Computed values

Task: estimate the r2SCAN+D4 result for rhombohedral RhTe6I3 (space group R-3c).
Answer: electron density-of-states effective mass 0.76 mₑ, smallest splitting between the lowest and next conduction bands near the conduction band minimum 0.31 eV, m*_e along the lightest axis 0.20 mₑ, heaviest principal electron mass 0.53 mₑ, vertical energy gap from the conduction band edge to the next band up 0.51 eV and m*_DOS,h 2.76 mₑ

Q: What does r2SCAN+rVV10 give for trigonal SrZn2N2 (space group P-3m1)?
A: The net magnetic moment μ is 0.00 μB/atom.

Q: What does r2SCAN give for rhombohedral YAgS2 (space group R-3m)?
A: The V/N is 21.4 Å³/atom.

Task: estimate the PBE result for tetragonal TaIrGe (space group I4mm).
Answer: net magnetic moment μ 0.00 μB/atom

Q: What does HSE06 give for rhombohedral RhF3 (space group R-3c)?
A: The calculated smallest direct gap is 3.27 eV.

Task: estimate the HSE06 result for rhombohedral Sr3SnSe4 (space group R3m).
Answer: calculated energy gap 1.21 eV

Q: What does r2SCAN+rVV10 give for tetragonal Na2HgI4 (space group I-42m)?
A: The wavenumber of the lowest optical phonon at the Γ point is 26 cm-1, the max. Gamma-point phonon frequency (incl. LO/TO splitting) is 185 cm-1 and the mean infrared-active phonon frequency is 38 cm-1.

Q: What does HSE06 give for orthorhombic FrLaO2 (space group Pna2_1)?
A: The calculated smallest direct gap is 3.34 eV, the calculated E_gap with SO coupling is 3.17 eV, the ρ is 5.83 g/cc and the ΔE vs. competing phases is 26 meV/atom.

Q: What does PBEsol, harmonic give for 1T-Li2NiO2?
A: The PBEsol frequency of the lowest zone-center optical mode (imaginary given as negative) is 272 cm-1, the highest Γ-point phonon frequency without LO-TO splitting (PBEsol) is 563 cm-1, the lowest phonon frequency at cell-doubling q-points (PBEsol, negative if imaginary) is 113 cm-1, the PBEsol minimum phonon frequency ω_min (negative if imaginary, otherwise set to 0) is 0 cm-1, the highest phonon frequency calculated with PBEsol is 664 cm-1 and the ⟨ω_ph⟩ from PBEsol is 388 cm-1.

Q: What does r2SCAN+rVV10 give for tetragonal LiBaP (space group P4/nmm)?
A: The net magnetic moment μ is 0.00 μB/atom.

Q: What does r2SCAN+rVV10 give for tetragonal Sr3Sc2O5Te (space group P4/mmm)?
A: The average electron effective mass is 0.51 mₑ.

Q: What does r2SCAN+rVV10 give for rhombohedral PbSb2Se2S2 (space group R-3m)?
A: The V/N is 26.2 Å³/atom.